[r2SCAN] monoclinic Ti4N5 (C2/m): mean atomic volume = 10.3 A^3/atom
[PBEsol] Mg3S2Se (P63mc): mean atomic volume = 23.7 A^3/atom
[PBEsol+D3(BJ)] tetragonal Ag6ZnGa (P4/mmm): mean atomic volume = 15.5 A^3/atom
[WC] tetragonal AgAu2InSn2 (P-4m2): mean atomic volume = 23.2 A^3/atom